Simulation summary

We ran r²SCAN+rVV10 on the band of the O-H stretch of hydrogen-bonded OH bonded to Si (the higher in wavenumber of 2 such; one mode per cell) at the reacting site after the step O-H* + Hf(OMe)4 → O-Hf(OMe)3* + MeOH on α-cristobalite SiO$_2$(101) surface with 4.9 single silanol groups per nm² (cell covering 1.6 square nanometres) (remark: such values missed their lab check in r2SCAN+rVV10; the product may have lower forms; rough for a hydrogen-bonded group) and found that its anharmonic vibrational frequency in the Morse approximation is 3102 1/cm.

When the gas-phase dissociation SiHEt3⁺ → SiHEt2⁺ + C2H5 is calculated with ωB97M-V//ωB97X-D3(BJ) (remark: not checked against measurements), the dissociation energy (T = 0 K) is 1.21 eV.

We ran transition-state theory on rev-vdW-DF2 on r²SCAN+rVV10 geometries on one Se atom on free-standing monolayer h-BN with a single B vacancy (remark: not checked against measurements; only between two bound sites, not for getting free; leaving the opening costs more; rough, by a factor of ten or more; no tunnelling) and found that its log₁₀ of the rate in s⁻¹ of crossing the membrane's permeation barrier from the landing site (T = 25 °C) is -44.3 and its log₁₀ of the rate in s⁻¹ of crossing the membrane's permeation barrier from the landing site (T = 400 °C) is -12.6.

We ran CCSD(T)//ωB97X-D3(BJ) on the gas-phase dissociation Mo(CO)(NH3) → Mo(CO) + NH3 (remark: not checked against measurements) and found that its ΔE$_{diss}$(0 K) is 1.18 eV.

We ran r²SCAN molecular dynamics on one impact of a neutral 15 eV He atom on bare W(100) (incident along the normal, on a line that passes 1.46 Å from W at the top and 1.59 Å from W at the top, slab at 0 K, depths below the host's highest atom, negative above it) (remark: one trajectory, not a mean) and found that its slab KE at t = 0.5 fs is 0.00 eV, its slab KE at t = 2.9 fs is 0.00 eV, its slab KE at t = 5.4 fs is 0.00 eV, its slab KE at t = 7.9 fs is 0.00 eV, its slab KE at t = 10.5 fs is 0.01 eV and its slab KE at t = 13.6 fs is 0.07 eV.

We ran r²SCAN+rVV10 on Sn(NMe2)4 adsorbed on amorphous HfO2 with 6.7 OH per nm² (coverage 0.84 × 10¹⁴ cm⁻², molecular state) (remark: one small patch, and a learned potential made the glass; at best metastable, as a reacted form is lower in r2SCAN+rVV10; a bond of the surface opens) and found that its deformation energy of the surface is 1.17 eV, its adsorbate strain energy (distortion/interaction analysis) is 1.15 eV, its interaction energy of the deformed adsorbate and surface is -4.25 eV and its nonlocal correlation contribution to the adsorption energy (dispersion) is -0.69 eV.

When gaseous Ru(NH3) (name: ammineruthenium) is calculated with CCSD(T)//ωB97X-D3(BJ) (remark: not checked against measurements), the anion vertical detachment energy (anion consists of loosely bound fragments) is 1.20 eV.

When gaseous IrO2I2 (name: diiododioxoiridium) is calculated with ωB97M-V//ωB97X-D3(BJ), the O 2p component of the MO emptied upon vertical ionization is 50 %, the Ir 5d component of the MO emptied upon vertical ionization is 40 %, the I 5p component of the MO emptied upon vertical ionization is 9 % and the RMS radius of the orbital vacated by vertical ionization is 1.7 angstrom.

We ran HSE06-D3(BJ)//r²SCAN+rVV10 with a ωB97M-V cluster correction on the etch step (*Ge)2(*GeF)GeF + HF(g) → (*Ge)(*GeF)GeF2 + *GeH (HF breaking the Ge-Ge back bond) on (100) germanium with a 2×1 dimer reconstruction and every dimer atom singly F-terminated (computational cell spanning 1.28 nm² in the surface plane) (remark: not checked against measurements) and found that its binding energy of the reactant to the surface (negative if bound) is -0.50 eV and its product energy relative to the separated reactants is 0.23 eV.

When the Langmuir–Hinshelwood step Al(C$_2$H$_5$)$_2$* + Ti(N(CH$_3$)$_2$)2Cl$_2$* → Al(C$_2$H$_5$)$_2$Cl* + Ti(N(CH$_3$)$_2$)2Cl* on the Al-terminated Al$_3$Ti(110) facet is calculated with r²SCAN+rVV10//rev-vdW-DF2 (remark: this method puts whole depositions too far uphill), the reaction energy E$_{rxn}$, non-interacting separate adsorbates is 0.16 eV.

We ran harmonic transition-state theory on optB88-vdW//rev-vdW-DF2 on the H-transfer step CH$_3$OH(ad) + hfac(ad) → CH$_3$O(ad) + hfacH(ad) on the (111) facet of Ir (Hhfac: hexafluoroacetylacetone (enol), hfac: hexafluoroacetylacetonate) (remark: the same calculation in rev-vdW-DF2 missed its lab check on barriers) and found that its log10(k$_{rev}$/s⁻¹) at 300 °C, per site at unit coverages is 13.1.

We ran DFT-r2SCAN on Cd3In (Pm-3m) (remark: not checked against measurements; the lattice has imaginary phonons at 295 K in one or more functionals) and found that its PDOS_Cd-s(E$_F$)/ΣPDOS(E$_F$) is 29 %, its Cd-p fraction of the projected DOS at the Fermi energy is 25 %, its PDOS_Cd-d(E$_F$)/ΣPDOS(E$_F$) is 2 %, its PDOS_In-s(E$_F$)/ΣPDOS(E$_F$) is 6 % and its In-p fraction of the projected DOS at the Fermi energy is 38 %.

When interstitial H in amorphous In-Zn oxide (In:Zn = 1:5) (150-atom sample no. 3) is calculated with DD-PBE0 (remark: a learned potential made the glass; not checked against measurements), the depth of the (+1/-1) level below the conduction band edge with each charge state at its most stable site and only the hydride counted at -1 is -0.36 eV and the E$_C$ − ε(+1/-1) with each charge state at its lowest-energy site is -0.16 eV.

We ran r²SCAN+rVV10 on monoclinic (P21/c) ZrO2 with Ga on 12.5% of the cation sites and compensating vacancies on 3.12% of the O sites (clamped to the polar phase's (111) plane at +2% biaxial strain, in its own lowest orientation, one quasi-random Zr28Ga4O62 cell) (remark: not checked against measurements) and found that its min(a$_{pc}$, b$_{pc}$, c$_{pc}$) is 4.949 angstrom, its length of the middle pseudocubic axis is 5.154 angstrom and its longest edge of the pseudocubic cell is 5.311 angstrom.

We ran ωB97M-V//ωB97X-D3(BJ) on the gas-phase dissociation AlCl3(NCMe)⁺ → AlCl3 + MeCN⁺ (NCMe: acetonitrile) (remark: not checked against measurements) and found that its dissociation energy (T = 0 K) is 3.20 eV.

We ran r²SCAN-D4//ωB97X-D3(BJ) on gaseous VO⁺ (triplet, cation of: vanadium monoxide) (remark: the singlet is spin-contaminated, so the true gap is probably about twice this) and found that its ΔE$_{elec}$(singlet − triplet) is 0.17 eV.

When the gas-phase oxidative addition Ru(acac)2(CO) + H2 → RuH2(acac)2(CO) (acac: acetylacetonate) is calculated with r²SCAN-D4//ωB97X-D3(BJ) (remark: the same calculation in ωB97M-V missed its lab check on transition metals' reaction enthalpies; a species has a lower, rearranged form), the ΔH$_r$(T = 298 K) is 11.0 kJ mol⁻¹.

We ran HSE06 on r²SCAN+rVV10 geometries on O on the N site at the 180° domain boundary on the (10$\bar{1}$0) plane in wurtzite AlN (zigzag inversion domain wall IDB*, defect charge +1, one defect in every 185 Å² of wall plane, wall held planar throughout its motion) (remark: not checked against measurements; uncorrected for its images' field, which can attract the wall) and found that its ΔE‡ of the domain-wall step through the defect, easier direction is 5.477 eV, its energy barrier for the DW to step through the point defect, hard direction of motion is 5.691 eV, its maximum cumulative energy rise as the domain wall passes the defect, easier direction is 6.086 eV and its overall activation energy for the domain wall to cross the defect, harder direction is 6.086 eV.

When CaZn$_5$ (P6/mmm) is calculated with LAK (remark: not checked against measurements), the ρ₀λ product along a (constant mean free path approximation) is 12.6 ×10⁻¹⁶ Ω m², the c-axis ρ₀λ figure of merit in the constant-mean-free-path approximation is 11.4 ×10⁻¹⁶ Ω m² and the (ρ₀λ)_avg, average over transport directions, constant mean free path is 12.1 ×10⁻¹⁶ Ω m².

When gaseous SnMe3F⁻ (doublet, anion of: fluorotrimethyltin) is calculated with ωB97X-D3(BJ) (remark: the ion is at best metastable), the largest angle subtended at Sn by C and F is 166 degrees.

We ran ωB97X-D3(BJ) on the transition state of the gas-phase reaction Ru(EtCp)(dmpd) + SiH(NH2)3 → RuH(dmpd) + Si(NH2)3(cyclo[C(CH2CH3)CHCHCHCH]) (singlet path; second reactant: a molecular model of a hydride on nitride; surface modeled: silicon nitride; dmpd: 2,4-dimethylpentadienyl) (remark: another of the model's groups binds in the highest saddle, which may lie too low) and found that its forming Si–C bond length is 2.34 angstrom and its MBO(Si···C) for the bond being formed is 0.51.

We ran DFT-PBEsol on a (110) superlattice of rutile TiO2 and ZrO2 (1 and 3 cation planes in turn, stress-free, space group Pm, the ideal rutile cell's axes a ≤ b, single domain at 0 K and fixed strain) (remark: the same calculation in r2SCAN+rVV10 missed its lab check; the cell is polar, so this may be a frozen ferroelectric's response; undoped rutile TiO2 comes out much too soft) and found that its dielectric constant κ normal to the layers, averaged over the field range ±1 MV/cm is 42.9, its induced dipole moment per unit volume perpendicular to the layers at 1 MV/cm is 3.71 μC/cm² and its dielectric energy density under a field of 1 MV/cm applied normal to the layers is 1.84 J/cm³.

We ran r²SCAN on HSE06 geometries on interstitial C in monoclinic ZrO2 (P21/c) (charge -1, spin 1/2, about C1 symmetry, nucleus: C with 1 O at 1.40 Å and 3 Zr at 2.19 to 2.47 Å, part of the defect and with the most spin) (remark: this charge is never the stable one; in a test radical the isotropic part was over 25% off the all-electron value) and found that its isotropic HFCC for ¹³C is 87.6 MHz and its anisotropic ¹³C HFC A$_{aniso}$ (A∥ = A$_{iso}$ + 2A_aniso) is 55.2 MHz.

We ran scalar-relativistic PBE0 on an isolated neutral Rb–Sb atom pair (head-on approach along the lowest potential curve found, at the stated c.m. energy) (remark: not checked against measurements) and found that its minimum interatomic separation R$_{min}$ in a collision at 1 eV is 2.463 angstrom, its minimum interatomic separation R$_{min}$ in a collision at 3 eV is 2.196 angstrom, its minimum interatomic separation R$_{min}$ in a collision at 10 eV is 1.856 angstrom, its minimum interatomic separation R$_{min}$ in a collision at 30 eV is 1.552 angstrom, its minimum interatomic separation R$_{min}$ in a collision at 100 eV is 1.222 angstrom and its minimum interatomic separation R$_{min}$ in a collision at 300 eV is 0.943 angstrom.